Computed values

1. La2In3 [Fdd2]: DFT (r2SCAN) average La Bader charge 1.30 e, average In Bader charge -0.86 e